reactant complex (RC) for the ligand-exchange reaction HfHCl$_3$ + BH$_3$ → HfH$_2$Cl$_2$ + BH$_2$Cl in the gas phase, spin-zero state
functional: PBE0-D3(BJ)//ωB97X-D3(BJ)
remark: not checked against measurements
H − H(separated reactants) at 298 K: -226.9 kJ mol⁻¹

reactant complex (RC) for the ligand-exchange reaction TiH$_3$I + SiH$_4$ → TiH$_4$ + SiH$_3$I in the gas phase, spin-zero state
functional: ωB97M-V//ωB97X-D3(BJ)
remark: not checked against measurements
H − H(separated reactants) at 298 K: -29.6 kJ mol⁻¹

reactant complex of the gas-phase abstraction Ru(CH2CHCHCH2)(PhEt) + NH2 → Ru(cyclo[C(CHCH3)CHCHCHCHCH])(CH2CHCHCH2) + NH3, doublet; PhEt: ethylbenzene
functional: r²SCAN-D4//ωB97X-D3(BJ)
remark: not checked against measurements
H − H(separated reactants) at 298 K: -16.9 kJ mol⁻¹

the reactant complex of the gas-phase ligand exchange GaF3 + GeH4 → GaHF2 + GeH3F, singlet
functional: PW6B95-D3(BJ)//ωB97X-D3(BJ)
remark: not checked against measurements
H − H(separated reactants) at 298 K: -32.3 kJ mol⁻¹

product complex (PC) for the ligand exchange Al(C$_2$H$_5$)$_3$(g) + SiCl(CH$_3$)$_3$(g) → Al(C$_2$H$_5$)$_2$Cl(g) + Si(CH$_2$CH$_3$)(CH$_3$)$_3$(g), spin-zero state
functional: PBE0-D3(BJ)//ωB97X-D3(BJ)
remark: not checked against measurements
H − H(separated reactants) at 298 K: -98.3 kJ mol⁻¹

product complex (PC) for WOF$_4$ + HBr → WOBrF$_3$ + HF (protolysis, gas phase), spin-zero state
functional: PW6B95-D3(BJ)//ωB97X-D3(BJ)
remark: not checked against measurements
H − H(separated reactants) at 298 K: -8.0 kJ mol⁻¹

pre-reaction complex of the gas-phase protonolysis CoCl$_2$ + HN(CH$_3$)$_2$ → Co(N(CH$_3$)$_2$)Cl + HCl, spin quartet
functional: ωB97M-V//ωB97X-D3(BJ)
remark: not checked against measurements
H − H(separated reactants) at 298 K: -132.3 kJ mol⁻¹

reactant complex (RC) for the ligand-exchange reaction PtF$_6$ + Al(CH$_3$)$_2$Cl → PtClF$_5$ + Al(CH$_3$)$_2$F in the gas phase, spin triplet
functional: ωB97M-V//ωB97X-D3(BJ)
remark: not checked against measurements; strong spin-orbit coupling is left out
H − H(separated reactants) at 298 K: -360.2 kJ mol⁻¹

an intermediate of the gas-phase protolysis GeCl(NH2)3 + NH3 → Ge(NH2)4 + HCl, singlet, whose only reacting bonds are the old H-N and the new Ge-N
functional: PBE0-D3(BJ)//ωB97X-D3(BJ)
remark: not checked against measurements
H − H(separated reactants) at 298 K: 11.3 kJ mol⁻¹

the reactant complex of the gas-phase addition Mo((CH3)3CN)2Cl2 + BH3 → MoH(BH2NC(CH3)3)((CH3)3CN)Cl2, singlet
functional: r²SCAN-D4//ωB97X-D3(BJ)
remark: not checked against measurements
H − H(separated reactants) at 298 K: -77.9 kJ mol⁻¹

gas-phase adduct of MoOCl$_3$ with H$_2$O$_2$ preceding protonolysis to MoO(OOH)Cl$_2$ and HCl, doublet state
functional: PW6B95-D3(BJ)//ωB97X-D3(BJ)
remark: not checked against measurements
H − H(separated reactants) at 298 K: -77.1 kJ mol⁻¹

product complex (PC) for the ligand exchange WBr₅(g) + SiH(CH₃)₃(g) → WHBr₄(g) + SiBr(CH₃)₃(g), doublet
functional: r²SCAN-D4//ωB97X-D3(BJ)
remark: not checked against measurements; strong spin-orbit coupling is left out
H − H(separated reactants) at 298 K: -52.3 kJ mol⁻¹

the reactant complex of the gas-phase abstraction Ta(CH3)3Cl2 + OH → Ta(CH2)(CH3)2Cl2 + H2O, doublet
functional: r²SCAN-D4//ωB97X-D3(BJ)
remark: not checked against measurements
H − H(separated reactants) at 298 K: -208.9 kJ mol⁻¹

the reactant complex of the gas-phase ligand exchange Ti(CH3)Cl3 + Al(N(CH3)2)3 → Ti(N(CH3)2)(CH3)Cl2 + Al(N(CH3)2)2Cl, singlet
functional: PBE0-D3(BJ)//ωB97X-D3(BJ)
remark: not checked against measurements
H − H(separated reactants) at 298 K: -84.2 kJ mol⁻¹

gas-phase adduct of MoCl$_4$F with HF preceding protonolysis to MoCl$_3$F$_2$ and HCl, doublet state
functional: PBE0-D3(BJ)//ωB97X-D3(BJ)
remark: not checked against measurements
H − H(separated reactants) at 298 K: -15.6 kJ mol⁻¹

intermediate of the gas-phase protolysis Pt(CH3)2(cod) + PH3 → Pt(CH3)(PH2)(cod) + CH4, singlet, whose only reacting bonds are the old Pt-C and the new Pt-P; cod: 1,5-cyclooctadiene
functional: PBE0-D3(BJ)//ωB97X-D3(BJ)
remark: not checked against measurements
H − H(separated reactants) at 298 K: 44.2 kJ mol⁻¹